| compound | space group | case | theory | remark | result |
|---|---|---|---|---|---|
| cesium strontium calcium bromide Cs2SrCaBr6 | Fm-3m, No. 225 | - | DFT (r2SCAN) | - | formation energy -2.38 eV per atom |
| β-mercury(II) sulfide | F-43m, No. 216 | +1% axial strain along [001] at fixed cross-section | PBEsol+D3 | doubtful: the differences between the cells may be largely numerical noise or rounding | lowest optical phonon at the zone centre (negative if imaginary) 211.1 cm⁻¹ |